We ran optPBE-vdW on the Ru-Co-Al compound Ru2CoAl (#123) and found that its longitudinal sound speed in the polycrystalline material is 6.153 km/s, its transverse acoustic velocity v_T in polycrystalline form is 3.253 km/s and its elastic Debye temperature θ_D is 459.5 K.

When AlAsO4 (aluminum arsenate) (#63) is calculated with SevenNet-l3i5 (machine-learned potential), the formation enthalpy is -1.91 eV per atom. Experiment gives AlAsO4 (P3121) a formation enthalpy of -1431.1 kJ/mol, or -2.4721 eV/atom (298.15 K).

When CaAgTeF (#129) is calculated with HSE06, the lattice parameter along the a axis is 4.174 Å, the length of lattice vector c is 9.656 Å, the density ρ is 5.814 g cm⁻³, the average nearest-neighbor distance ⟨d_NN⟩ is 2.656 Å, the shortest center-to-vertex distance in the Ca coordination polyhedron is 2.417 Å and the maximum first-shell bond length around calcium is 2.417 Å.

When Ge5Si8C (#160) (-2% biaxial strain in the (0001) plane) is calculated with vdW-DF, the average volume per atom is 20.5 Å3/atom.